{"compound": "rhombohedral CdIn4P4S", "space_group": "R3m", "method": "r2SCAN+rVV10", "energy above the hull (EAH) [meV/atom]": 8, "cohesive energy (E_coh) [eV/atom]": 3.35, "crystallographic density Dx [g/cc]": 4.75}
{"compound": "orthorhombic Y3WO7", "space_group": "C2221", "method": "r2SCAN+U", "hole effective mass along b [m_e]": 2.8, "mh* (∥ c) [m_e]": 3.2, "a-axis hole mass mh,a [m_e]": 6.5}